Relaxed structures from a DFT study of the reaction O-H* + O-Ti(NMe2)3* → (O)2Ti(NMe2)2* + HNMe2 (later ligand exchange; following O-H* + Ti(NMe2)4 → O-Ti(NMe2)3* + HNMe2; the grafted Ti is bonded to two O and one OH of the surface) on amorphous Ta2O5 with 4.7 OH per nm²

They can include metastable forms and reference structures, such as a clean host or a free molecule. Learned potentials proposed many of the starting structures, and made any amorphous part.

A slab (C4H22N2O66Ta24Ti), relaxed in r2SCAN+rVV10 with the first 49 atoms held:
119
Lattice="11.1278 0 0 -0.443 11.4116 0 0 0 30" pbc="T T F"
H 3.724 9.519 6
H 2.882 7.387 6.176
O 2.842 9.295 6.318
O 2.924 6.495 6.567
H 0.595 9.244 6.573
H 1.854 0.684 7.546
O 0.745 9.534 7.479
H 6.773 5.905 7.679
O 9.882 7.999 7.74
O 7.698 6.181 7.752
O 4.599 10.292 7.785
O 2.536 0.328 8.125
O 4.84 5.154 8.054
Ta 2.679 9.712 8.248
Ta 3.183 6.081 8.387
O 7.596 0.341 8.471
O 9.711 10.951 8.577
H 5.228 4.592 8.747
O 1.61 5.16 8.701
O 10.525 2.332 8.774
O 10.202 5.142 8.752
Ta 9.133 6.652 8.841
O 3.209 7.957 8.753
Ta 5.841 0.005 9.033
O 1.934 2.64 8.963
Ta 10.502 9.309 9.037
O 4.866 1.625 9.154
Ta 9.224 1.087 9.33
Ta 0.372 3.85 9.551
O 7.918 2.576 9.663
O 1.227 9.526 9.707
Ta 3.028 1.444 9.814
O 8.508 8.423 9.819
O 3.427 10.754 9.916
O -0.254 7.551 10.128
O 3.652 5.792 10.381
O 8.093 5.994 10.474
O 5.946 4.169 10.618
O 5.814 10.594 10.649
Ta 7.89 4.029 10.814
O 9.86 3.814 10.904
O 9.649 0.663 11.041
O 5.704 8.032 10.97
O 10.435 9.963 11.014
O 1.763 1.004 11.234
O 3.557 2.826 11.165
O 1.224 3.877 11.188
Ta 7.494 7.897 11.373
O 2.809 8.551 11.393
Ta 4.317 4.61 11.556
Ta 0.797 8.402 11.576
Ta 4.359 9.526 11.557
Ta -0.209 11.399 12.216
O -0.042 2.023 12.548
O 1.299 6.807 12.511
O 7.7 9.39 12.484
O 3.794 11.165 12.524
O 7.999 3.519 12.588
Ta 1.945 2.727 12.714
O 10.224 8.075 12.738
O 1.005 9.986 12.709
O 5.369 5.519 12.875
Ta 10.036 3.581 12.979
O 2.909 4.622 12.961
O 9.966 5.42 12.995
O 7.701 6.812 12.998
O 4.836 8.951 13.318
O 3.579 2.282 13.646
O 9.712 11.093 13.695
O 1.627 0.879 13.782
O 0.772 3.906 13.835
Ta 3.474 0.379 14.079
Ta 1.752 5.814 14.142
Ta 9.64 6.994 14.105
Ta 8.2 10.16 14.183
O 6.74 11.344 14.221
Ta 6.502 5.908 14.316
O 9.389 3.116 14.741
O 2.962 7.159 14.656
O 0.123 6.607 14.968
O 8.662 8.47 14.973
O 2.893 10.043 14.957
Ta 4.14 8.611 15.061
O 6.282 4.236 15.239
O 8.334 5.644 15.161
O 5.65 7.18 15.253
O 4.78 0.812 15.475
O 2.278 4.95 15.808
Ta 8.005 3.707 15.866
O 5.429 9.744 16.004
Ta 6.491 0.281 16.061
H 1.967 4.075 16.05
O 8.017 10.73 16.184
O 7.361 2 16.311
H 8.19 10.065 16.858
O 3.857 8.272 17.112
H 3.217 7.667 17.495
O 8.53 4.231 17.614
H 7.726 6.935 17.72
H 5.975 6.709 17.825
O 5.819 11.279 17.898
Ti 5.191 9.501 18.055
H 2.865 10.777 18.208
H 8.502 3.628 18.361
C 6.845 7.103 18.352
N 6.674 8.516 18.642
H 8.74 8.933 18.776
H 6.982 6.529 19.278
C 7.806 9.091 19.338
C 2.9 10.513 19.273
H 1.969 9.974 19.502
H 7.66 10.162 19.487
N 4.07 9.718 19.568
H 3.341 0.042 19.841
H 7.946 8.62 20.321
C 4.174 9.335 20.95
H 5.066 8.728 21.106
H 3.299 8.751 21.274
H 4.235 10.216 21.606

A slab (C4H22N2O66Ta24Ti), relaxed in r2SCAN+rVV10 with the first 49 atoms held:
119
Lattice="11.1278 0 0 -0.443 11.4116 0 0 0 30" pbc="T T F"
H 3.724 9.519 6
H 2.882 7.387 6.176
O 2.842 9.295 6.318
O 2.924 6.495 6.567
H 0.595 9.244 6.573
H 1.854 0.684 7.546
O 0.745 9.534 7.479
H 6.773 5.905 7.679
O 9.882 7.999 7.74
O 7.698 6.181 7.752
O 4.599 10.292 7.785
O 2.536 0.328 8.125
O 4.84 5.154 8.054
Ta 2.679 9.712 8.248
Ta 3.183 6.081 8.387
O 7.596 0.341 8.471
O 9.711 10.951 8.577
H 5.228 4.592 8.747
O 1.61 5.16 8.701
O 10.525 2.332 8.774
O 10.202 5.142 8.752
Ta 9.133 6.652 8.841
O 3.209 7.957 8.753
Ta 5.841 0.005 9.033
O 1.934 2.64 8.963
Ta 10.502 9.309 9.037
O 4.866 1.625 9.154
Ta 9.224 1.087 9.33
Ta 0.372 3.85 9.551
O 7.918 2.576 9.663
O 1.227 9.526 9.707
Ta 3.028 1.444 9.814
O 8.508 8.423 9.819
O 3.427 10.754 9.916
O -0.254 7.551 10.128
O 3.652 5.792 10.381
O 8.093 5.994 10.474
O 5.946 4.169 10.618
O 5.814 10.594 10.649
Ta 7.89 4.029 10.814
O 9.86 3.814 10.904
O 9.649 0.663 11.041
O 5.704 8.032 10.97
O 10.435 9.963 11.014
O 1.763 1.004 11.234
O 3.557 2.826 11.165
O 1.224 3.877 11.188
Ta 7.494 7.897 11.373
O 2.809 8.551 11.393
Ta 0.814 8.47 11.542
Ta 4.332 4.615 11.554
Ta 4.379 9.492 11.633
Ta 0.221 0.015 12.216
O -0.048 2.032 12.538
O 1.351 6.836 12.503
O 7.704 9.389 12.484
O 3.796 11.166 12.543
O 8.007 3.537 12.593
Ta 1.96 2.699 12.711
O 10.279 8.079 12.741
O 1.019 10.016 12.695
O 5.37 5.541 12.874
Ta 10.045 3.598 12.968
O 2.93 4.596 12.97
O 10.012 5.438 12.97
O 7.722 6.818 12.993
O 4.729 8.866 13.356
O 3.557 2.257 13.658
O 9.716 11.1 13.695
O 1.598 0.875 13.771
O 0.787 3.903 13.832
Ta 1.72 5.809 14.01
Ta 3.443 0.331 14.092
Ta 9.65 7.007 14.096
Ta 8.198 10.174 14.179
O 6.747 11.365 14.197
Ta 6.503 5.941 14.323
O 9.419 3.136 14.733
O 3.006 6.907 14.813
O 0.135 6.603 14.957
O 8.684 8.482 14.96
O 2.865 10.024 14.986
O 8.346 5.652 15.138
O 6.279 4.272 15.236
O 5.68 7.205 15.296
Ta 4.157 8.64 15.299
O 4.764 0.808 15.452
Ta 8.008 3.706 15.837
O 2.094 4.871 15.881
Ta 6.467 0.262 16.031
O 5.434 9.801 16.005
O 7.35 2.007 16.214
H 1.408 4.277 16.197
O 8.014 10.741 16.168
H 8.218 10.099 16.853
Ti 2.888 6.31 17.029
O 3.531 8.045 16.999
H 0.75 7.995 17.206
H 3.492 3.405 17.326
H 5.241 3.463 17.504
O 8.566 4.181 17.589
N 4.259 5.301 17.817
C 4.298 3.854 17.905
H 10.644 6.946 17.918
O 6.338 0.188 17.955
H 6.338 5.598 18.002
C 0.505 7.394 18.087
H 8.448 3.594 18.341
N 1.514 6.379 18.317
H 5.336 7.005 18.399
H 5.561 10.822 18.408
C 5.398 5.921 18.468
H 4.216 3.521 18.949
H 0.435 8.076 18.946
H 0.285 5.042 19.379
C 1.248 5.565 19.474
H 5.44 5.636 19.529
H 2.034 4.821 19.606
H 1.196 6.175 20.388

A slab (C4H22N2O66Ta24Ti), relaxed in r2SCAN+rVV10 with the first 49 atoms held:
119
Lattice="11.1278 0 0 -0.443 11.4116 0 0 0 30" pbc="T T F"
H 3.724 9.519 6
H 2.882 7.387 6.176
O 2.842 9.295 6.318
O 2.924 6.495 6.567
H 0.595 9.244 6.573
H 1.854 0.684 7.546
O 0.745 9.534 7.479
H 6.773 5.905 7.679
O 9.882 7.999 7.74
O 7.698 6.181 7.752
O 4.599 10.292 7.785
O 2.536 0.328 8.125
O 4.84 5.154 8.054
Ta 2.679 9.712 8.248
Ta 3.183 6.081 8.387
O 7.596 0.341 8.471
O 9.711 10.951 8.577
H 5.228 4.592 8.747
O 1.61 5.16 8.701
O 10.525 2.332 8.774
O 10.202 5.142 8.752
Ta 9.133 6.652 8.841
O 3.209 7.957 8.753
Ta 5.841 0.005 9.033
O 1.934 2.64 8.963
Ta 10.502 9.309 9.037
O 4.866 1.625 9.154
Ta 9.224 1.087 9.33
Ta 0.372 3.85 9.551
O 7.918 2.576 9.663
O 1.227 9.526 9.707
Ta 3.028 1.444 9.814
O 8.508 8.423 9.819
O 3.427 10.754 9.916
O -0.254 7.551 10.128
O 3.652 5.792 10.381
O 8.093 5.994 10.474
O 5.946 4.169 10.618
O 5.814 10.594 10.649
Ta 7.89 4.029 10.814
O 9.86 3.814 10.904
O 9.649 0.663 11.041
O 5.704 8.032 10.97
O 10.435 9.963 11.014
O 1.763 1.004 11.234
O 3.557 2.826 11.165
O 1.224 3.877 11.188
Ta 7.494 7.897 11.373
O 2.809 8.551 11.393
Ta 0.812 8.469 11.542
Ta 4.334 4.617 11.555
Ta 4.378 9.491 11.634
Ta 0.22 0.013 12.219
O -0.045 2.029 12.536
O 1.351 6.832 12.498
O 7.689 9.39 12.496
O 8.007 3.539 12.591
O 3.801 11.16 12.552
Ta 1.965 2.692 12.709
O 10.279 8.077 12.739
O 1.02 10.016 12.694
O 5.375 5.542 12.871
Ta 10.048 3.596 12.962
O 2.93 4.589 12.968
O 10.022 5.437 12.967
O 7.725 6.815 12.989
O 4.728 8.857 13.358
O 3.563 2.247 13.658
O 9.72 11.094 13.702
O 1.6 0.872 13.774
O 0.789 3.895 13.83
Ta 1.709 5.796 14.001
Ta 3.444 0.324 14.099
Ta 9.649 7.004 14.096
O 7.223 0.002 14.23
Ta 8.195 10.18 14.184
Ta 6.512 5.936 14.324
O 9.418 3.135 14.719
O 3.002 6.892 14.804
O 0.134 6.597 14.962
O 8.69 8.48 14.958
O 2.858 10.004 14.975
O 8.346 5.661 15.141
O 6.287 4.254 15.211
O 5.675 7.191 15.3
Ta 4.135 8.611 15.29
O 4.751 0.783 15.474
Ta 7.997 3.66 15.83
O 2.098 4.851 15.865
O 5.415 9.776 16.018
Ta 6.445 0.203 16.063
O 7.371 1.974 16.22
H 1.423 4.238 16.169
O 7.99 10.679 16.192
H 8.159 9.987 16.838
Ti 2.858 6.299 17.024
O 3.496 8.028 16.988
H 0.768 8.107 17.285
H 3.407 3.392 17.405
H 5.165 3.441 17.456
O 8.581 4.17 17.567
H 8.865 5.073 17.743
N 4.22 5.286 17.827
H 10.602 7.011 17.773
C 4.255 3.84 17.921
O 6.363 0.239 17.977
H 6.3 5.56 17.969
C 0.455 7.416 18.07
N 1.43 6.365 18.26
H 5.324 6.989 18.371
C 5.375 5.904 18.451
H 6.889 0.797 18.553
H 4.243 3.515 18.97
H 0.318 7.995 18.994
H 0.132 4.929 19.094
C 1.079 5.447 19.312
H 1.857 4.692 19.437
H 5.437 5.629 19.512
H 0.95 5.966 20.271
